Relaxed structures from a DFT study of a Si dangling bond (backed by three Si, a model of the Pb1 centre) near the interface of SiO2 on Si(001) (model 2)

They can include metastable forms and reference structures, such as a clean host or a free molecule. Learned potentials proposed many of the starting structures, and made any amorphous part.

A reaction's end (FH6O84Si167, net moment 1 μB), relaxed in r2SCAN:
258
Lattice="12.1738 0 0 0 12.1738 0 0.0833 -0.0539 29.9199" pbc="T T T"
F 1.047 9.274 0.017
Si 8.991 6.893 0.231
H 1.857 9.145 0.484
Si 7.032 10.749 0.528
O 7.779 7.901 0.647
Si 4.094 5.26 0.667
Si 0.955 0.425 0.83
O 8.487 5.51 0.911
H 3.529 1.248 1.116
Si 10.056 3.001 1.097
O 3.839 6.815 1.055
Si 11.054 7.664 1.125
Si 4.915 1.765 1.217
Si 0.014 4.096 1.223
O 2.108 11.505 1.227
Si 10.93 11.644 1.24
O 2.96 9.124 1.843
Si 7.305 8.839 1.927
Si 6.152 0.053 2.206
Si 8.704 4.565 2.235
Si 1.127 2.345 2.301
Si 4.732 3.764 2.368
Si 3.527 7.664 2.416
Si 11.015 9.628 2.397
Si 9.927 1.134 2.479
Si 12.035 6.052 2.474
Si 2.533 10.597 2.514
Si 6.725 4.258 3.549
Si 5.579 8.012 3.505
Si 7.933 0.652 3.634
Si 9.054 9.169 3.581
Si 4.386 11.494 3.647
Si 2.955 3.005 3.677
Si 1.781 6.681 3.701
Si 10.25 5.446 3.82
Si 0.622 10.205 3.819
Si 11.643 1.808 3.877
Si 6.119 6.125 4.894
Si 3.673 1.165 4.982
Si 7.301 2.462 4.997
Si 2.385 4.838 5.046
Si 9.637 7.346 5.034
Si 4.944 9.704 5.04
Si 8.495 10.972 4.998
Si 0.038 12.095 5.121
Si 10.954 3.644 5.162
Si 1.213 8.426 5.174
Si 4.283 5.477 6.309
Si 1.885 0.552 6.414
Si 5.482 1.821 6.359
Si 9.101 3.021 6.434
Si 7.852 6.704 6.397
Si 11.491 7.878 6.435
Si 3.095 9.089 6.41
Si 6.718 10.349 6.411
Si 10.326 11.529 6.398
Si 0.606 4.266 6.479
Si 6.095 0.001 7.742
Si 4.877 3.655 7.718
Si 9.731 1.179 7.764
Si 1.243 2.392 7.764
Si 8.493 4.87 7.761
Si 12.137 6.081 7.818
Si 3.674 7.265 7.75
Si 7.281 8.521 7.775
Si 10.932 9.722 7.781
Si 2.478 10.915 7.779
Si 7.916 0.575 9.117
Si 11.579 1.77 9.116
Si 3.061 3.03 9.113
Si 6.683 4.246 9.126
Si 1.827 6.707 9.124
Si 5.461 7.911 9.135
Si 9.108 9.112 9.131
Si 0.615 10.326 9.116
Si 4.29 11.563 9.124
Si 10.312 5.454 9.154
Si 3.664 1.198 10.493
Si 7.285 2.385 10.467
Si 10.939 3.591 10.463
Si 2.437 4.866 10.458
Si 6.095 6.093 10.48
Si 9.725 7.309 10.494
Si 1.221 8.529 10.509
Si 4.867 9.75 10.496
Si 8.523 10.938 10.497
Si 12.191 12.128 10.512
Si 9.114 2.955 11.816
Si 0.596 4.242 11.789
Si 4.269 5.476 11.818
Si 6.692 10.361 11.848
Si 1.856 0.56 11.876
Si 5.481 1.787 11.868
Si 7.908 6.724 11.855
Si 11.542 7.931 11.858
Si 3.039 9.18 11.869
Si 10.36 11.498 11.874
Si 1.244 2.435 13.142
Si 8.498 4.819 13.095
Si 12.12 6.062 13.133
Si 3.684 7.328 13.143
Si 9.708 1.13 13.214
Si 4.9 3.652 13.178
Si 7.348 8.593 13.225
Si 10.977 9.715 13.326
Si 6.031 12.122 13.267
Si 2.427 10.939 13.352
Si 1.798 6.73 14.381
Si 11.594 1.79 14.455
Si 3.078 3.032 14.502
Si 6.738 4.262 14.53
Si 10.268 5.421 14.469
Si 5.514 7.952 14.514
Si 7.867 0.513 14.603
Si 9.133 9.159 14.709
Si 0.595 10.341 14.769
Si 4.264 11.496 14.753
Si 2.539 4.974 15.695
Si 10.966 3.595 15.784
Si 6.349 6.196 15.819
Si 7.397 2.441 15.856
Si 9.399 7.106 15.876
Si 12.144 0.139 16.022
Si 3.663 1.277 15.965
Si 1.155 8.342 15.973
Si 4.857 9.563 16.118
Si 8.485 10.979 16.162
O 7.864 6.647 16.439
Si 0.606 4.478 16.955
Si 4.218 6.024 17.034
Si 11.484 7.283 17.133
Si 5.562 1.983 17.2
Si 9.347 2.599 17.195
Si 10.096 0.271 17.256
Si 1.791 0.903 17.346
Si 3.207 8.217 17.291
Si 6.746 9.95 17.546
O 12.121 5.849 17.606
O 5.306 3.323 18.088
O 6.034 0.843 18.249
H 2.157 11.943 18.233
Si 1.452 2.99 18.514
O 11.334 8.088 18.53
O 9.131 3.369 18.655
Si 4.259 4.394 18.706
O 2.997 8.527 18.895
O 2.88 3.598 19.043
Si 6.022 11.603 19.019
O 9.888 10.161 19.189
O 8.833 7.836 19.423
Si 7.279 8.382 19.351
Si 10.478 11.653 19.415
O 6.251 7.112 19.492
Si 10.238 8.64 19.557
O 4.524 11.374 19.609
O 0.461 2.907 19.795
O 12.05 11.673 19.866
O 4.868 4.93 20.105
Si 8.898 3.211 20.256
O 7.057 11.696 20.268
O 7.882 1.985 20.515
Si 2.937 8.332 20.504
H 7.059 9.194 20.57
O 9.639 0.075 20.669
Si 5.376 6.361 20.654
O 2.322 0.033 20.792
O 1.44 7.914 20.946
Si 8.107 0.472 21.038
O 10.306 2.888 20.976
O 8.242 4.507 20.981
O 4.07 7.268 20.995
O 10.967 8.655 20.989
Si 3.65 11.278 20.962
Si 11.891 2.741 21.211
O 3.243 9.742 21.213
Si 0.748 12.095 21.178
Si 12.195 7.901 21.729
O 0.157 1.296 21.784
O 11.721 6.361 21.8
O 6.31 6.006 21.938
O 4.553 11.737 22.212
O 0.141 3.842 22.297
Si 7.344 4.803 22.314
O 0.668 10.957 22.296
H 7.919 0.352 22.485
O 6.594 3.431 22.768
Si 12.02 5.279 22.95
O 0.113 8.616 23.19
O 8.255 5.246 23.585
Si 12.231 10.195 23.566
O 4.971 1.582 23.744
O 1.152 5.794 23.727
Si 4.6 0.019 23.755
O 10.726 10.754 23.789
O 10.823 5.292 24.017
Si 6.11 2.651 24.105
O 3.142 11.934 24.411
Si 9.431 4.786 24.609
O 5.714 11.395 24.596
O 9.542 3.17 24.698
O 7.322 1.858 24.849
O 8.218 10.656 24.759
O 6.358 8.878 24.917
O 0.981 10.479 24.872
O 3.234 5.27 25.031
O 5.635 6.344 24.95
Si 9.739 11.103 25.024
O 5.46 3.742 25.094
O 9.672 0.545 25.229
Si 1.642 5.399 25.201
Si 6.736 10.396 25.324
Si 8.837 1.92 25.437
Si 4.741 5.113 25.504
Si 2.4 10.983 25.481
O 1.006 3.942 25.576
O 3.356 9.728 25.848
Si 6.092 7.603 25.854
O 9.219 5.428 26.083
O 1.212 6.564 26.243
O 10.316 10.186 26.221
O 2.92 2.457 26.642
O 7.425 7.247 26.693
O 0.466 1.569 26.85
Si 1.383 2.926 26.788
O 4.914 7.927 26.908
O 2.156 11.747 26.88
O 8.791 2.251 27.016
O 6.665 10.544 26.956
O 4.719 5.176 27.122
H 3.638 2.712 27.232
Si 3.765 8.996 27.241
Si 8.285 6.01 27.27
O 12.026 8.519 27.5
Si 1.088 7.442 27.607
Si 11.137 9.887 27.573
Si 0.92 0.232 27.681
O 7.288 4.813 27.745
O 2.476 8.248 27.842
O 11.998 11.236 27.848
O 5.411 2.93 28.09
O 1.101 3.78 28.119
Si 5.758 4.522 28.155
O 5.505 0.299 28.257
O 4.419 10.051 28.303
Si 5.834 10.871 28.339
O 9.271 0.159 28.486
Si 8.877 1.731 28.528
O 9.132 6.558 28.54
O 0.918 6.351 28.815
O 10.002 9.795 28.752
Si 5.859 1.68 29.036
O 1.316 0.728 29.177
O 7.453 1.838 29.28
Si 1.292 4.828 29.312
O 9.878 2.646 29.405
O 5.479 5.145 29.612
Si 9.398 11.102 29.573
O 2.868 4.727 29.755

A reaction's end (FH6O84Si167, net moment 1 μB), relaxed in r2SCAN:
258
Lattice="12.1738 0 0 0 12.1738 0 0.0833 -0.0539 29.9199" pbc="T T T"
F 0.287 8.604 0.029
Si 8.779 6.756 0.122
H 10.153 7.115 0.507
Si 7.037 10.736 0.554
Si 4.131 5.291 0.664
O 7.745 7.866 0.68
Si 0.972 0.411 0.832
O 8.288 5.414 0.868
Si 10.057 3.018 1.096
O 3.968 6.847 1.081
H 3.557 1.232 1.181
Si 4.945 1.763 1.229
Si 0.035 4.073 1.197
O 2.078 11.428 1.174
Si 10.942 11.671 1.255
Si 0.087 8.153 1.563
O 3.12 9.158 1.938
Si 7.325 8.831 1.955
Si 6.191 0.066 2.227
Si 8.682 4.567 2.224
Si 1.171 2.345 2.305
Si 4.773 3.779 2.357
Si 3.615 7.677 2.446
Si 9.96 1.168 2.5
Si 12.173 6.026 2.479
Si 2.579 10.604 2.498
Si 11.08 9.802 2.608
Si 7.971 0.67 3.65
Si 6.749 4.256 3.583
Si 5.639 8.017 3.56
Si 9.073 9.175 3.608
Si 2.998 3.038 3.686
Si 10.275 5.518 3.741
Si 1.879 6.676 3.741
Si 4.408 11.535 3.651
Si 11.686 1.845 3.888
Si 0.727 10.332 3.935
Si 6.176 6.132 4.929
Si 3.722 1.204 4.998
Si 7.341 2.473 5.025
Si 9.688 7.365 5.048
Si 4.982 9.741 5.048
Si 8.541 10.994 5.014
Si 10.995 3.716 5.118
Si 2.462 4.851 5.1
Si 0.11 0.019 5.212
Si 1.271 8.455 5.182
Si 5.525 1.846 6.387
Si 9.159 3.063 6.424
Si 4.35 5.49 6.355
Si 7.91 6.715 6.418
Si 11.549 7.908 6.44
Si 3.146 9.114 6.428
Si 6.757 10.378 6.423
Si 10.373 11.562 6.418
Si 1.957 0.626 6.474
Si 0.643 4.3 6.482
Si 6.135 0.024 7.762
Si 9.774 1.219 7.769
Si 1.284 2.449 7.803
Si 4.932 3.676 7.757
Si 8.545 4.888 7.781
Si 12.181 6.11 7.828
Si 3.722 7.291 7.771
Si 7.324 8.544 7.78
Si 10.976 9.747 7.79
Si 2.522 10.945 7.795
Si 7.959 0.609 9.127
Si 11.618 1.796 9.133
Si 3.104 3.072 9.145
Si 1.869 6.732 9.137
Si 9.149 9.136 9.137
Si 0.656 10.352 9.127
Si 4.331 11.586 9.143
Si 6.737 4.267 9.153
Si 10.36 5.478 9.169
Si 5.508 7.935 9.15
Si 3.698 1.222 10.507
Si 7.326 2.405 10.49
Si 10.976 3.615 10.48
Si 2.477 4.901 10.485
Si 6.137 6.117 10.496
Si 9.76 7.332 10.504
Si 1.257 8.553 10.518
Si 4.907 9.771 10.511
Si 8.562 10.963 10.5
Si 0.052 12.149 10.524
Si 9.152 2.975 11.835
Si 0.632 4.264 11.805
Si 4.309 5.504 11.838
Si 1.889 0.579 11.887
Si 5.515 1.808 11.882
Si 7.946 6.747 11.87
Si 11.575 7.954 11.866
Si 3.075 9.199 11.879
Si 6.733 10.384 11.856
Si 10.394 11.517 11.884
Si 8.526 4.838 13.109
Si 12.147 6.084 13.141
Si 9.74 1.146 13.226
Si 1.275 2.452 13.152
Si 4.931 3.672 13.19
Si 3.716 7.352 13.159
Si 7.382 8.616 13.237
Si 11.004 9.733 13.336
Si 6.062 12.14 13.274
Si 2.456 10.956 13.36
Si 1.824 6.75 14.389
Si 11.626 1.804 14.464
Si 3.108 3.047 14.51
Si 6.766 4.277 14.544
Si 10.296 5.442 14.477
Si 5.546 7.973 14.525
Si 7.896 0.527 14.61
Si 9.162 9.178 14.724
Si 0.622 10.356 14.776
Si 4.293 11.51 14.757
Si 2.561 4.99 15.696
Si 10.989 3.611 15.784
Si 6.374 6.213 15.829
Si 7.417 2.449 15.864
Si 9.424 7.122 15.888
Si 12.168 0.149 16.029
Si 3.686 1.287 15.967
Si 1.174 8.357 15.982
Si 4.878 9.58 16.125
Si 8.506 10.996 16.175
O 7.889 6.663 16.451
Si 0.629 4.489 16.953
Si 4.236 6.041 17.036
Si 11.505 7.292 17.145
Si 5.58 1.987 17.207
Si 9.369 2.616 17.192
Si 10.119 0.29 17.263
Si 1.815 0.905 17.348
Si 3.224 8.233 17.292
O 12.149 5.859 17.611
Si 6.759 9.966 17.558
O 5.319 3.336 18.079
H 2.183 11.954 18.245
O 6.03 0.852 18.272
Si 1.463 2.989 18.503
O 9.144 3.393 18.646
O 11.346 8.08 18.55
Si 4.264 4.399 18.695
O 3.006 8.548 18.894
O 2.889 3.599 19.037
Si 6.022 11.609 19.036
O 9.901 10.169 19.16
O 8.835 7.847 19.428
Si 7.28 8.391 19.36
Si 10.492 11.655 19.417
O 6.25 7.122 19.499
Si 10.24 8.652 19.556
O 4.527 11.375 19.632
O 0.46 2.894 19.774
O 12.062 11.667 19.876
O 4.865 4.931 20.096
Si 8.898 3.211 20.241
O 7.059 11.691 20.285
O 7.897 1.97 20.478
Si 2.93 8.336 20.5
Si 5.362 6.364 20.647
H 7.059 9.198 20.582
O 9.648 0.057 20.678
O 2.323 0.026 20.829
O 1.429 7.918 20.927
Si 8.119 0.47 21.037
O 10.305 2.893 20.966
O 8.216 4.49 20.973
O 4.055 7.265 20.987
O 10.963 8.691 20.991
Si 3.653 11.271 20.986
Si 11.892 2.742 21.192
O 3.235 9.737 21.227
Si 0.745 12.094 21.198
O 11.694 6.371 21.748
Si 12.186 7.909 21.71
O 0.155 1.305 21.783
O 6.28 5.988 21.934
O 4.563 11.711 22.238
O 0.146 3.858 22.261
Si 7.283 4.756 22.287
O 0.633 10.971 22.327
H 7.932 0.379 22.487
O 6.529 3.373 22.706
Si 11.958 5.285 22.901
O 0.116 8.602 23.18
O 8.152 5.173 23.592
Si 12.197 10.174 23.576
O 1.036 5.822 23.739
Si 4.57 0.001 23.781
O 4.906 1.573 23.767
O 10.673 10.681 23.794
O 10.718 5.269 23.913
Si 6.064 2.637 24.079
O 3.111 11.872 24.409
O 9.528 3.109 24.647
Si 9.371 4.721 24.559
O 5.695 11.429 24.656
O 7.278 1.866 24.845
O 8.16 10.55 24.768
O 3.104 5.084 24.925
O 5.376 6.373 24.881
O 6.181 8.886 24.914
O 0.927 10.465 24.895
O 5.449 3.764 25.045
Si 9.673 11.042 25.015
O 9.587 0.486 25.18
Si 1.549 5.376 25.188
Si 6.671 10.362 25.349
Si 8.803 1.883 25.409
Si 4.603 5.065 25.437
Si 2.353 10.96 25.5
O 0.823 3.976 25.628
Si 5.915 7.578 25.805
O 3.279 9.7 25.915
O 9.164 5.355 26.036
O 1.281 6.594 26.22
O 10.258 10.188 26.248
O 2.835 2.442 26.384
O 7.292 7.148 26.523
Si 1.325 2.898 26.74
O 0.385 1.557 26.873
O 2.118 11.774 26.874
O 8.822 2.21 26.991
H 3.547 2.498 27.032
O 4.816 7.883 26.951
O 6.635 10.488 26.985
O 4.552 5.115 27.058
Si 8.122 5.913 27.134
Si 3.69 8.974 27.314
O 11.965 8.476 27.416
O 7.129 4.702 27.56
Si 1.041 7.423 27.598
Si 11.101 9.854 27.575
Si 0.872 0.219 27.687
O 2.381 8.277 27.948
O 11.991 11.185 27.868
O 5.269 2.861 28.057
O 1.269 3.681 28.14
Si 5.617 4.453 28.063
O 5.472 0.252 28.273
O 8.874 6.476 28.446
O 4.393 10.018 28.352
Si 5.811 10.828 28.37
O 9.264 0.153 28.531
Si 8.86 1.723 28.516
O 0.835 6.259 28.732
O 9.989 9.771 28.777
Si 5.811 1.656 29.016
O 1.29 0.721 29.175
O 7.406 1.862 29.2
Si 1.305 4.793 29.289
O 9.84 2.649 29.412
O 5.44 5.12 29.518
Si 9.397 11.079 29.601
O 2.845 4.817 29.829

A reaction's end (FH5O84Si167), relaxed in r2SCAN:
257
Lattice="12.1738 0 0 0 12.1738 0 0.0833 -0.0539 29.9199" pbc="T T T"
F 0.134 8.429 0.103
Si 9.112 6.976 0.185
Si 7.022 10.744 0.534
Si 4.103 5.256 0.662
O 7.894 7.943 0.671
Si 0.931 0.398 0.817
O 8.675 5.595 0.912
H 3.527 1.236 1.118
Si 10.058 3.004 1.085
O 3.88 6.808 1.059
Si 11.211 7.805 1.123
O 2.049 11.423 1.145
Si 4.913 1.763 1.218
Si 0.024 4.087 1.211
Si 10.905 11.634 1.26
Si 7.322 8.844 1.938
O 2.996 9.104 1.896
Si 6.146 0.053 2.21
Si 8.747 4.605 2.216
Si 1.135 2.329 2.293
Si 4.734 3.764 2.364
Si 12.079 6.066 2.448
Si 3.55 7.653 2.417
Si 9.92 1.147 2.478
Si 10.979 9.675 2.514
Si 2.515 10.566 2.457
Si 6.742 4.285 3.519
Si 5.595 8.002 3.508
Si 7.928 0.664 3.633
Si 9.013 9.189 3.64
Si 4.354 11.499 3.617
Si 2.958 3.006 3.677
Si 1.808 6.676 3.707
Si 10.281 5.472 3.807
Si 0.644 10.232 3.843
Si 11.647 1.814 3.871
Si 6.133 6.127 4.896
Si 3.681 1.167 4.976
Si 7.311 2.488 4.98
Si 9.639 7.349 5.049
Si 4.942 9.716 5.017
Si 8.487 11.004 5.027
Si 10.978 3.664 5.148
Si 2.397 4.837 5.053
Si 0.052 12.116 5.137
Si 1.226 8.43 5.17
Si 5.492 1.836 6.347
Si 4.296 5.48 6.31
Si 1.9 0.569 6.423
Si 9.115 3.041 6.417
Si 7.857 6.7 6.408
Si 11.504 7.889 6.434
Si 3.107 9.094 6.405
Si 6.702 10.363 6.411
Si 10.337 11.544 6.407
Si 0.62 4.273 6.485
Si 6.096 0.018 7.74
Si 4.885 3.66 7.718
Si 3.683 7.271 7.748
Si 9.74 1.2 7.759
Si 1.252 2.403 7.774
Si 8.502 4.872 7.767
Si 12.144 6.089 7.818
Si 7.281 8.531 7.77
Si 10.938 9.73 7.782
Si 2.486 10.921 7.775
Si 7.923 0.587 9.111
Si 11.585 1.78 9.119
Si 3.07 3.04 9.118
Si 6.69 4.248 9.129
Si 1.835 6.714 9.123
Si 5.467 7.916 9.135
Si 9.11 9.119 9.127
Si 0.623 10.333 9.115
Si 4.293 11.574 9.123
Si 10.32 5.46 9.156
Si 3.668 1.205 10.496
Si 7.29 2.389 10.47
Si 10.945 3.599 10.467
Si 2.443 4.875 10.46
Si 6.101 6.098 10.479
Si 9.727 7.316 10.492
Si 1.226 8.535 10.508
Si 4.872 9.757 10.493
Si 8.528 10.947 10.491
Si 12.195 12.134 10.511
Si 9.118 2.959 11.818
Si 0.602 4.248 11.791
Si 4.275 5.482 11.819
Si 6.698 10.367 11.845
Si 1.859 0.565 11.877
Si 5.485 1.791 11.87
Si 7.912 6.729 11.855
Si 11.546 7.937 11.856
Si 3.045 9.185 11.868
Si 10.364 11.502 11.872
Si 1.248 2.439 13.143
Si 8.501 4.823 13.096
Si 12.123 6.068 13.133
Si 3.688 7.334 13.143
Si 9.712 1.133 13.214
Si 4.903 3.656 13.179
Si 7.352 8.599 13.223
Si 10.979 9.719 13.325
Si 6.034 12.125 13.266
Si 2.43 10.943 13.351
Si 1.801 6.735 14.381
Si 11.598 1.791 14.454
Si 3.081 3.036 14.502
Si 6.74 4.264 14.531
Si 10.271 5.424 14.469
Si 5.517 7.957 14.513
Si 7.87 0.514 14.601
Si 9.135 9.162 14.709
Si 0.598 10.344 14.768
Si 4.266 11.498 14.752
Si 2.54 4.978 15.694
Si 10.969 3.596 15.781
Si 6.351 6.199 15.819
Si 7.397 2.44 15.854
Si 9.401 7.109 15.876
Si 12.146 0.139 16.021
Si 3.664 1.279 15.963
Si 1.157 8.345 15.975
Si 4.858 9.565 16.118
Si 8.485 10.98 16.162
O 7.866 6.65 16.439
Si 0.608 4.479 16.954
Si 4.219 6.027 17.034
Si 11.486 7.285 17.133
Si 5.563 1.981 17.199
Si 9.349 2.6 17.189
Si 10.098 0.27 17.256
Si 1.792 0.903 17.346
Si 3.208 8.22 17.293
Si 6.745 9.95 17.548
O 12.122 5.85 17.605
O 5.309 3.324 18.084
H 2.16 11.944 18.234
O 6.024 0.84 18.252
Si 1.452 2.989 18.512
O 11.335 8.086 18.532
O 9.131 3.374 18.645
Si 4.26 4.393 18.701
O 2.999 8.53 18.898
O 2.882 3.596 19.038
Si 6.016 11.6 19.022
O 9.886 10.156 19.188
O 8.832 7.83 19.42
Si 7.279 8.379 19.351
Si 10.477 11.647 19.414
O 6.25 7.11 19.494
Si 10.236 8.635 19.557
O 4.522 11.371 19.62
O 0.464 2.906 19.796
O 12.049 11.663 19.865
O 4.867 4.926 20.102
Si 8.894 3.207 20.244
O 7.055 11.691 20.269
O 7.881 1.978 20.496
Si 2.936 8.329 20.506
H 7.062 9.191 20.57
O 9.637 0.067 20.67
Si 5.373 6.357 20.654
O 2.316 0.022 20.803
O 1.437 7.911 20.945
Si 8.106 0.469 21.033
O 10.302 2.88 20.964
O 8.235 4.5 20.971
O 4.067 7.263 20.995
O 10.964 8.648 20.99
Si 3.648 11.273 20.973
Si 11.886 2.734 21.206
O 3.244 9.736 21.222
Si 0.742 12.086 21.181
Si 12.193 7.894 21.728
O 0.149 1.289 21.781
O 11.723 6.353 21.798
O 6.305 5.995 21.937
O 4.549 11.736 22.224
O 0.127 3.831 22.299
Si 7.335 4.786 22.304
O 0.65 10.951 22.302
H 7.917 0.36 22.481
O 6.582 3.411 22.746
Si 12.015 5.27 22.949
O 0.111 8.606 23.191
O 8.246 5.223 23.576
Si 12.213 10.184 23.569
O 1.158 5.77 23.718
Si 4.583 0.014 23.77
O 4.951 1.581 23.763
O 10.7 10.725 23.788
O 10.815 5.292 24.014
Si 6.112 2.637 24.094
O 3.126 11.906 24.417
Si 9.423 4.787 24.608
O 5.693 11.399 24.624
O 9.542 3.172 24.725
O 7.329 1.838 24.821
O 8.188 10.646 24.758
O 0.951 10.481 24.881
O 3.241 5.186 25.014
O 5.6 6.354 24.955
O 6.307 8.88 24.953
Si 9.712 11.09 25.017
O 5.511 3.744 25.094
O 9.666 0.534 25.214
Si 1.658 5.386 25.192
Si 6.713 10.393 25.345
Si 8.832 1.907 25.433
Si 4.748 5.091 25.502
Si 2.378 10.965 25.491
O 0.971 3.962 25.61
Si 6.035 7.602 25.885
O 3.303 9.694 25.878
O 9.197 5.461 26.066
O 1.298 6.602 26.198
O 10.272 10.183 26.228
O 2.918 2.433 26.531
O 7.371 7.249 26.725
O 0.45 1.538 26.812
Si 1.384 2.888 26.759
O 4.843 7.901 26.936
O 2.151 11.742 26.888
O 8.767 2.216 27.017
O 6.66 10.54 26.977
O 4.74 5.158 27.119
H 3.628 2.622 27.154
Si 8.282 6.034 27.27
Si 3.71 8.986 27.287
O 11.99 8.478 27.413
Si 1.068 7.422 27.584
Si 11.119 9.853 27.554
Si 0.895 0.211 27.668
O 7.319 4.822 27.777
O 12.002 11.186 27.84
O 2.404 8.286 27.93
O 5.449 2.915 28.077
O 1.171 3.66 28.148
Si 5.782 4.509 28.155
O 5.488 0.29 28.267
O 4.402 10.048 28.314
Si 5.816 10.862 28.352
O 9.297 0.137 28.491
Si 8.88 1.704 28.53
O 9.173 6.614 28.5
O 0.866 6.249 28.709
O 10.007 9.763 28.761
Si 5.865 1.668 29.04
O 1.258 0.727 29.165
O 7.461 1.792 29.295
Si 1.302 4.777 29.284
O 9.876 2.638 29.395
O 5.492 5.121 29.614
Si 9.395 11.075 29.577
O 2.872 4.75 29.747
